First-principles data

Task: estimate the PET-OMat-S (machine-learned potential) result for La6 Se8 Y1 (space group Fm3̄m).
Answer: wavenumber of the lowest-lying optical phonon at the Brillouin zone centre (negative if imaginary) 63.65 cm⁻¹

Q: What does DFT-PBEsol give for Hf5 O2 Zn2 Zr1 (space group Amm2) (P = 8 GPa)?
A: The DOS near EF (about ±0.2 eV) is 0.633 states/eV per atom.

Q: What does PBEsol+DMFT give for Co1 Ni4 Pd1 (space group Pmmm)?
A: The largest screened d-shell local moment in the paramagnetic phase is 1.354 μ_B, the max. instantaneous d moment is 1.794 μ_B and the quasiparticle mass renormalisation is 2.759.

Q: What does DFT (LDA) give for Cr1 Ni1 Si1 (space group Pnma) (up-down-up-down spin configuration)?
A: The magnetization M is 0.00 μB/atom.

Task: estimate the DFT (r2SCAN) result for Au5 Cr1 (space group C2/m) (under uniaxial strain of +1% in the [001] direction).
Answer: magnetization M 0.00 μB/atom

Q: What does LAK give for O8 Si3 Sn1 (space group Immm)?
A: The cell volume per atom is 9.0 Å3/atom.

Task: estimate the hybrid DFT (HSE06) result for As2 In3 Sb1 (space group Immm).
Answer: cell volume per atom 24.6 Å3/atom

Task: estimate the DFT-PBEsol result for Ta₂GaC MAX phase (space group P6₃/mmc) (biaxially strained by -1% in the (0001) plane).
Answer: DOS near EF (about ±0.2 eV) 0.362 states/eV per atom, strain energy Es 2.745 meV per atom and mean in-plane normal stress in the tension-positive convention -3.195 GPa

Task: estimate the hybrid DFT (HSE06) result for Ag5 Au2 (space group C2/m) (biaxially strained by +2% in the (100) plane).
Answer: DOS near EF (about ±0.2 eV) 0.229 states/eV per atom

Task: estimate the WC result for Hf1 Mn4 Zr1 (space group F4̄3m) (uudd state) (remark: doubtful).
Answer: maximum spin magnetic moment on a single atom 0.524 μ_B

Task: estimate the r2SCAN+D3(BJ) result for bismuth disulfide (BiS₂) (space group C2/m) (+1.6% [001] uniaxial strain, lateral dimensions fixed).
Answer: strain energy Es 0.908 meV per atom and uniaxial stress (tension positive) 0.828 GPa

Task: estimate the PBEsol+SOC result for B6 Mn5 (space group Cmmm) (without spin polarization) (remark: doubtful: it includes the strain energy of another functional's geometry).
Answer: total energy relative to the ferromagnetically initialized calculation 79.87 meV per Mn atom

Q: What does r2SCAN+D3(BJ) give for C1 S14 (space group R3̄m) (P = 4.5 GPa)?
A: The wavenumber of the lowest-lying optical phonon at the Brillouin zone centre (negative if imaginary) is 37.17 cm⁻¹.

Q: What does r2SCANh give for SrPbF6 (space group R-3)?
A: The calculated smallest direct gap is 5.571 eV.

Task: estimate the vdW-DF-C09 result for Cr1 Ga1 Mn2 O6 (space group R3).
Answer: magnetization M 0.50 μB/atom

Q: What does PBEsol+SOC give for Cr4 Hf1 In3 (space group P4/mmm)?
A: The magnetization M is 1.27 μB/atom.

Q: What does hybrid DFT (HSE06) give for TaTi2SiC4 (space group P3m1)?
A: The DOS near EF (about ±0.2 eV) is 0.204 states/eV per atom.

Q: What does PBEsol+SOC give for Mg1 Se2 V1 (space group C2/m)?
A: The magnetization M is 0.00 μB/atom.

Task: estimate the DFT-PBEsol result for Cr1 Ga1 Ir1 Ru1 (space group R3m) (under uniaxial strain of -1% in the [11̄00] direction) (remark: doubtful: the average over energy may be far from the value at the Fermi level itself, and can even change the other way).
Answer: DOS near EF (about ±0.4 eV) 0.522 states/eV per atom

Task: estimate the PBEsol+D3(BJ) result for Cu2 Mg1 S1 Si1 Te3 (space group Pc).
Answer: calculated Eg 0.90 eV

Q: What does revTPSS give for C1 Y3 (space group R3̄m) (remark: doubtful: it includes the strain energy of another functional's geometry)?
A: The enthalpy of formation is -0.25 eV/atom.

Q: What does r2SCAN+D3(BJ) give for C18H10Te4 (space group P-1) (at 1.5 GPa)?
A: The length of lattice vector a is 6.713 angstrom, the cell length c is 8.444 angstrom, the mass density is 3.235 g/cm^3, the mean distance to the closest neighbouring atom is 1.284 angstrom, the minimum first-shell coordination distance d_min of H is 1.079 angstrom and the maximum distance from H to its first-shell neighbors is 1.089 angstrom.

Q: What does DFT-PBEsol give for Bi2 I1 S4 Y1 (space group C2/m)?
A: The CBM effective mass is 0.18 mₑ.

Q: What does SevenNet-l3i5 (machine-learned potential) give for Cr1 La2 Mg1 O6 (space group R3̄)?
A: The cell volume per atom is 12.2 Å3/atom.